DFT results

adsorbate-free Ti(0001) surface, ordered monolayer of the amine C4H11N (R-NH2 → RNH2*, R = butyl); BEEF-vdW on rev-vdW-DF2 geometries (remark: not checked against measurements; r2SCAN+rVV10's magnetism here may be an artefact; a small difference, which magnifies errors; at one density or more, without spin, though the layer may be magnetic); grafting energy per additional molecule between grafting densities of 3.85 and 4.49 nm⁻² (negative = favourable) -1.4 eV; grafting energy per additional molecule between grafting densities of 4.49 and 5.39 nm⁻² (negative = favourable) -0.1 eV
polar orthorhombic (Pca21) HfO₂ with Al on 3.12% of the cation sites and H on 1.56% of the anion sites, stress-free, one quasi-random Hf31AlO63H cell, uniform polarization reversal with the polar and spacer layers swapping roles; DFT-LDA (remark: the same calculation in r2SCAN+rVV10 missed its lab check; another path to the same state is lower; real films switch at far lower fields); forward-switching intrinsic Ec, from the steepest gradient of the energy–polarization path 21.6 MV/cm; intrinsic Ec from the steepest slope of the path (backward) 18.8 MV/cm
zinc-blende SiGe in F-43m, Fe on Si's site, an ordered alloy, charge -1, spin 5/2, about Td symmetry, nucleus: Si with 4 Ge at 2.39 to 2.40 Å, 7.85 Å from the atom with the most spin, mean of 12 alike; PBEsol on HSE06 geometries (remark: the ground state is unsure; the isotropic part lacks core polarization); isotropic hyperfine interaction with the ²⁹Si nucleus -1.34 MHz; anisotropic ²⁹Si hyperfine constant b (A∥ = a + 2b) -0.31 MHz
Ti(CH₃)Cl₃ + SiH₃ → Ti(CH₃)Cl₂ + SiH₃Cl (abstraction, gas phase); ωB97X-D3(BJ); Δ‡S at 298 K and 1 bar (doublet PES, referenced to separated reactants) -152.1 J/(mol K); zero-point energy correction to the activation enthalpy from separated reactants (doublet pathway) 8.9 kJ/mol
non-crystalline In-Ga oxide of metal composition In:Ga = 3:1, O atom (bonded to 4 In at 2.07 to 2.36 Å), defect-free, quenched sample 8; r2SCAN with semicore states (remark: such values missed their lab check; a learned potential made the glass); C_Q (e²qQ/h) of ¹⁷O -1.54 MHz
reaction Ni(tmeda)(C2H4)Cl* → Ni(tmeda)Cl* + C2H4* on Ni(111), tmeda: tetramethylethylenediamine; harmonic transition-state theory on r2SCAN+rVV10//rev-vdW-DF2 (remark: the same calculation in rev-vdW-DF2 missed its lab check on barriers; the path may rise further; only an estimate, as no saddle converged; further bonds break past the saddle); log10 k_fwd (s⁻¹) at 200 °C 7.8; log10 k_fwd (s⁻¹) at 300 °C 8.7; log10 k_fwd (s⁻¹) at 400 °C 9.4; base-10 logarithm of the per-site reverse rate constant in s⁻¹ at 300 °C and unit coverages 2.6
monoclinic HfO₂, defect pair of substitutional sulfur on the oxygen site and substitutional barium on the hafnium site, charge +2, on the O site with 3 Hf at 2.04 to 2.14 Å, atom: Ba with 9 O at 2.34 to 3.15 Å and 1 S at 3.14 Å, part of the defect; r2SCAN ΔSCF (remark: such values missed their lab check, which had only other elements); Ba 3d core-level binding energy shift relative to substitutional Ba on the Hf site in charge state -2 2.67 eV; initial-state term of ΔEB(Ba 3d) (reference: Ba on the Hf site, defect charge -2) 2.73 eV; final-state screening term in ΔEB(Ba 3d) relative to Ba_Hf(q = -2) -0.06 eV
LiF(100), ligand transfer F* + SiCl4 → Cl* + SiFCl3, which hands Cl to a top Li atom (originally bonded to 5 F), 1.18 nm² cell; r2SCAN+rVV10; new chlorine–lithium bond length in the product 2.37 Å
alpha-quartz SiO₂, defect pair of a missing oxygen atom and substitutional aluminum on the silicon site, net spin 1 μB at charge 0 and 0 μB at charge -1; HISS (remark: one charge is never the lowest (negative U); this method missed its lab check); (-/0) thermodynamic transition level above the valence band edge 4.35 eV; (-/0) thermodynamic transition level below the conduction band edge 4.63 eV
tetragonal SrTiO₃ in I4/mcm, No. 140, substitutional chromium on the titanium site, charge 0, spin 1, about C1 symmetry, nucleus: O with 1 Cr at 1.80 Å, 1 Ti at 2.14 Å and 4 Sr at 2.71 to 2.80 Å, 1.8 Å from the atom with the most spin; HSE06 hybrid DFT (remark: some of the distortion may be the host's own); ¹⁷O A_iso 2.88 MHz; anisotropic ¹⁷O hyperfine coupling constant b (A∥ = a + 2b) -7.11 MHz; ¹⁷O NQCC 3.41 MHz; asymmetry of the EFG tensor 0.74; net unpaired spin inside the atomic Voronoi polyhedron -0.015 electrons; site-projected net spin of s character (PAW sphere) -0.001 electrons
the reaction Ni(iPr-dad)2(g) + 2 SiH3N(CH3)2(g) → NiSi2(s) + 2 iPr-dad(g) + 2 CH3CN(g) + 6 H2(g), iPr-dad: 1,4-diisopropyl-1,4-diazabutadiene; r2SCAN+rVV10//rev-vdW-DF2 (remark: this method missed its lab check, putting depositions too far uphill); electronic reaction energy ΔEr 3.45 eV; reaction free energy at 200 °C with each gas at 1 bar -2.06 eV; reaction free energy at 300 °C with each gas at 1 bar -3.01 eV; reaction free energy at 400 °C with each gas at 1 bar -3.97 eV
amorphous In-Ga oxide (In:Ga = 1:2), Ga atom (bonded to 4 O; 3.84 Å from the defect) at an O vacancy (charge 0; the missing O was bonded to 3 Ga; nearest metals Ga at 1.5 Å, In at 2.2 Å, Ga at 2.8 Å, Ga at 2.9 Å and Ga at 3.4 Å); HSE06 on r2SCAN geometries (remark: such values missed their lab check; a learned potential made the glass); quadrupole interaction constant C_Q of the ⁷¹Ga nucleus 17.4 MHz
Zn diffusion along the Σ17 (410)[001] symmetric tilt grain boundary in fcc Cu; DFT (PBEsol) (remark: the same calculation in r2SCAN missed its lab check); E_segr vs the solute in its ground-state site in bulk Cu (<0 = bound) -0.21 eV
tetragonal TaP in I4₁md, No. 109, free-standing (001) nanofilm (thickness 1.14 nm), 8 atomic layers, unlike faces with the top one Ta-terminated, with 9 H atoms/nm² adsorbed in an ordered layer on the top face, 300 K, current along the less conductive in-plane <100> axis; r2SCAN meta-GGA (remark: not checked against measurements); ballistic-limit G/W (chemical potential shift Δμ = -0.2 eV) 4.71 G₀/nm; ballistic-limit G/W (chemical potential shift Δμ = -0.1 eV) 4.66 G₀/nm; ballistic-limit G/W (chemical potential shift Δμ = +0.1 eV) 3.66 G₀/nm; ballistic-limit G/W (chemical potential shift Δμ = +0.2 eV) 2.65 G₀/nm
otherwise H-covered Si(110), band of the antisymmetric B-H stretch of BH2 bonded to Ge (one mode per cell) at the reacting site after the step BH3(g) → BH2* + H* (at two bonded surface atoms (bare Ge and bare Ge)), 1.3 nm² cell; r2SCAN+rVV10 (remark: the product may have lower forms); average bond length for the stretching mode 1.190 Å; bond-parallel Cartesian force constant k∥ between the two bonded atoms 22.7 eV/Å²
4H-SiC in P6₃mc, No. 186, defect pair of substitutional scandium on the silicon site and a carbon antisite on the silicon site, 4H polytype, charge 0, spin 1/2, on the hexagonal site of Si and the quasi-cubic site of Si, about Cs symmetry, nucleus: Sc with 4 C at 2.10 to 2.23 Å, part of the defect, 3.0 Å from the atom with the most spin; HSE06 hybrid DFT (remark: transition-metal guests' couplings missed their lab check); A(⁴⁵Sc) principal value of smallest magnitude 0.49 MHz; principal ⁴⁵Sc hyperfine coupling constant (second largest in magnitude) 2.40 MHz; eigenvalue of the hyperfine matrix A(⁴⁵Sc) with the largest absolute value 6.09 MHz; core-polarisation contribution to A_iso(⁴⁵Sc) -0.80 MHz
gaseous Mn(CF3)(CO)4, name: tetracarbonyl(trifluoromethyl)manganese; PBE0-D3(BJ)//ωB97X-D3(BJ) (remark: not checked against measurements); VIE 8.96 eV; VEA 1.77 eV; electron affinity E(optimized neutral) − E(optimized anion) 2.63 eV; vertical detachment energy of the anion 3.11 eV
transition state 3 in the aqueous-phase In–P scission of the InP model cluster In(OH)₂(H₂O)-PH₂ by H₂SO₄, 3 further explicit waters, etchant at 1 mol/L, its parts already together, a path on which the metal first binds the new group; at this point: In-P breaks; ωB97M-V/SMD//B3LYP-D4; In–P(leaving group) Wiberg bond index 0.13
ZrSiO4 in I41/amd, Y on Zr's site next to a vacancy of O, charge 0, spin 1/2, about Cs symmetry; DD-PBE0 on HSE06 geometries (remark: this charge is never the stable one); summed spin population Σρ(O) 0.32 electrons; summed spin population Σρ(Si) 0.55 electrons; summed spin population Σρ(Y) 0.06 electrons; summed spin population Σρ(Zr) 0.06 electrons
GeH(GeH₃)(OH)-H + H₂O₂ reaction (Ge–H oxidation, aqueous, Ge cluster model), 3 further explicit waters, etchant at 1 mol/L, multistep oxidation; r2SCAN-D4/SMD//B3LYP-D4 (remark: this method missed its lab check; the change with temperature is unreliable; ωB97M-V's barriers for Ge and SiGe are far above those from measured etch rates); log10 of the reaction rate per bond in 1/s from the Eyring equation at 80 °C with 1 M etchant -5.6
β-Si3N4 in P63/m, Hf on Si's site next to interstitial O, charge -1, spin 1/2, about C1 symmetry, nucleus: Si with 4 N at 1.70 to 1.74 Å, 2.98 Å from the atom with the most spin; DD-PBE0 on HSE06 geometries (remark: this charge is never the stable one; the isotropic part lacks core polarization); isotropic hyperfine interaction with the ²⁹Si nucleus 16.4 MHz; anisotropic ²⁹Si hyperfine constant b (A∥ = a + 2b) -0.91 MHz
SiGe (F-43m) at a substitutional V doping level of 3.7×10²⁰ cm⁻³ (Ge-site dopant fraction x = 1.56%), ordered alloy, periodic array of neutral dopants, at the undoped r2SCAN lattice, no spin-orbit coupling; r2SCAN meta-GGA (remark: the same calculation in HSE06 missed its lab check); optical effective mass of the undoped host at the same hole concentration in the rigid-band approximation 0.298 m0; bare plasma frequency ωp of the pristine host under rigid-band p-type doping to the same carrier density 1.30 eV
amorphous In-Zn oxide (In:Zn = 1:3), O atom (bonded to 2 In and 2 Zn at 1.98 to 2.24 Å), defect-free, quenched sample 6; r2SCAN with semicore states (remark: such values missed their lab check; a learned potential made the glass); C_Q (e²qQ/h) of ¹⁷O 2.85 MHz
B-Nb₂O₅ in C2/c, No. 15, chromium in an interstitial position; DD-RSH-CAM (remark: a lower state may be missing; a further charge may be stable; this method missed its lab check); max. stable charge state q 5 e; lowest thermodynamically stable charge state 0.00 e
NbAl3 in I4/mmm, Au migration by the vacancy mechanism, on Al's site, paired with a vacancy of Al; r2SCAN meta-GGA (remark: this method missed its lab check); activation energy of diffusion at a fixed vacancy concentration 1.80 eV
hafnon (HfSiO₄), defect pair of substitutional fluorine on the oxygen site and substitutional boron on the silicon site, in its lowest form at each charge; HSEsol (remark: the supercell may bias an open shell's anisotropy; not checked against measurements); lowest principal value of the force dipole tensor at defect charge q = +1, Fermi level at the top of the valence band (positive when it dilates the crystal) -7.5 eV; intermediate principal value of the elastic dipole tensor (positive = expansive) for charge state +1, Fermi level at the VBM -7.2 eV; maximum principal elastic dipole, charge +1, EF − E_VBM = 0 (positive for expansion) 2.3 eV
Hf(NH₃)I₂* → Hf(NH₂)I₂* + H* on Hf/N-terminated HfN(100); harmonic transition-state theory on RPBE//rev-vdW-DF2 (remark: the barrier may be too low, as DFT didn't follow the whole path); log10 k_fwd (s⁻¹) at 200 °C 7.1; log10 k_fwd (s⁻¹) at 300 °C 8.0; log10 k_fwd (s⁻¹) at 400 °C 8.7; base-10 logarithm of the per-site reverse rate constant in s⁻¹ at 300 °C and unit coverages -2.5
amorphous 1:1:4 indium-gallium-zinc oxide, Ga atom (bonded to 4 O; 3.49 Å from the defect) at an O vacancy (charge 0; the missing O was bonded to 3 Zn; nearest metals Zn at 1.6 Å, Zn at 1.7 Å, Zn at 2.1 Å, Zn at 3.0 Å and Zn at 3.0 Å); HSE06 on r2SCAN geometries (remark: such values missed their lab check; a learned potential made the glass); quadrupole interaction constant C_Q of the ⁷¹Ga nucleus -12.5 MHz
bare, unpassivated (111) Cu₂O, O atom (bonded to C, and to Cu of the surface) of intact adsorbed HCOOH, coverage 0.81 per nm²; HSE06 ΔSCF on r2SCAN+rVV10 geometries (remark: not checked against measurements; another termination may be more stable; the surface is metastable, as it has a lower form; partly dissociated, with a bond stretched by over 18%; includes a rearrangement of the slab); O 1s binding energy shift relative to O bonded to C in gas-phase HCOOH -1.09 eV
amorphous 1:1:2 indium-gallium-zinc oxide, O atom (bonded to 1 In, 1 Ga and 2 Zn; 2.93 Å from the defect) at an O vacancy with one H 2.1 Å away (charge -1; as H on metal; the missing O was bonded to 2 Ga and 1 Zn; the metals nearest to the vacant site are Ga at 1.4 Å, Ga at 1.4 Å, Zn at 2.1 Å, In at 3.1 Å and Zn at 3.1 Å); r2SCAN meta-GGA (remark: such values missed their lab check; a learned potential made the glass; metals trap two of the electrons, and in HSE06 such forms are almost never as stable as charge +1; the sign means little, as η is near 1); C_Q (e²qQ/h) of ¹⁷O 2.05 MHz; asymmetry ηQ of the quadrupole coupling tensor 0.91
non-crystalline In-Ga oxide of metal composition In:Ga = 1:5, O atom (bonded to 3 Ga; 3.09 Å from the defect) at an O vacancy (charge 0; the missing O was bonded to 4 Ga; nearest metals Ga at 1.9 Å, Ga at 1.9 Å, Ga at 2.4 Å, Ga at 2.8 Å and Ga at 3.1 Å); LAK on r2SCAN geometries (remark: such values missed their lab check; a learned potential made the glass; includes a lasting rearrangement of the glass); C_Q (e²qQ/h) of ¹⁷O 5.23 MHz
SiH₃N(CH₃)₂* → N(CH₃)₂* + SiH₃* on acac-precovered (1.9 nm⁻²) Ni/Si-terminated NiSi(111), 1.54 nm² cell, acac: acetylacetonate; harmonic transition-state theory on r2SCAN+rVV10//rev-vdW-DF2 (remark: the same calculation in rev-vdW-DF2 missed its lab check on clean surfaces' barriers; an adsorbed state may be short-lived; no saddle, and the path may rise further; may be too fast, as any rise to the separated fragments isn't counted); log10 k_fwd (s⁻¹) at 200 °C 4.8; log10 k_fwd (s⁻¹) at 300 °C 5.8; log10 k_fwd (s⁻¹) at 400 °C 6.5